Simulation summary

[PET-OMAD-S (machine-learned potential)] MoB4 (P63/mmc): C44 = 175.1 GPa, Poisson's ratio (Voigt–Reuss–Hill average) = 0.205, polycrystalline longitudinal sound velocity = 9.527 km s⁻¹, transverse wave speed cT in a polycrystalline solid = 5.806 km s⁻¹, ΘD (elastic) = 949.5 K
[PET-OMat-S (machine-learned potential)] CdHg2Zn2Te5 (R3m): C44 = 13.86 GPa, Poisson's ratio (Voigt–Reuss–Hill average) = 0.314, polycrystalline longitudinal sound velocity = 3.002 km s⁻¹, transverse wave speed cT in a polycrystalline solid = 1.563 km s⁻¹, ΘD (elastic) = 161.1 K
[MACE-MPA-0 (machine-learned potential)] W3Mo2Ta (P4/mmm, tetragonal): C44 = 113.3 GPa, Poisson's ratio (Voigt–Reuss–Hill average) = 0.330, polycrystalline longitudinal sound velocity = 5.726 km s⁻¹, transverse wave speed cT in a polycrystalline solid = 2.883 km s⁻¹, ΘD (elastic) = 380.2 K
[HISS] YAgSSe (R3m, rhombohedral): C44 = 0.44 GPa
[SevenNet-l3i5 (machine-learned potential)] In3CuN2S2 (P-4m2, tetragonal): C44 = 43.73 GPa, Poisson's ratio (Voigt–Reuss–Hill average) = 0.344, polycrystalline longitudinal sound velocity = 4.962 km s⁻¹, transverse wave speed cT in a polycrystalline solid = 2.422 km s⁻¹, ΘD (elastic) = 305.8 K
[PET-OMat-S (machine-learned potential)] Hg5Zn2S7 (I-4m2): C44 = 28.81 GPa, Poisson's ratio (Voigt–Reuss–Hill average) = 0.337, polycrystalline longitudinal sound velocity = 3.520 km s⁻¹, transverse wave speed cT in a polycrystalline solid = 1.744 km s⁻¹, ΘD (elastic) = 199.7 K
[MACE-MPA-0 (machine-learned potential)] Y3Rh2Ag (P4/mmm): C44 = 30.24 GPa, Poisson's ratio (Voigt–Reuss–Hill average) = 0.331, polycrystalline longitudinal sound velocity = 4.061 km s⁻¹, transverse wave speed cT in a polycrystalline solid = 2.042 km s⁻¹, ΘD (elastic) = 244.2 K
[MACE-MPA-0 (machine-learned potential)] Ti2Si3C5 (P3m1): C44 = 74.10 GPa, Poisson's ratio (Voigt–Reuss–Hill average) = 0.301, polycrystalline longitudinal sound velocity = 9.179 km s⁻¹, transverse wave speed cT in a polycrystalline solid = 4.898 km s⁻¹, ΘD (elastic) = 720.2 K